inverse perovskite Ca3TlN by r²SCAN => shear modulus 38 GPa, elastic modulus 92 GPa
Bi$_{2}$Sn$_{2}$Se$_{5}$ [P$\bar{3}$m1, No. 164] by HSE06+D3 => theoretical minimum direct band gap 0.38 eV, theoretical E$_{g}$ (with SOC) 0.00 eV, density 7.26 g/cc, formation energy with respect to competing phases 19 meV atom⁻¹; vs lab value: Bi2Sn2Se5 (orthorhombic): density 6.7046 g/cm³ (calculated from X-ray cell)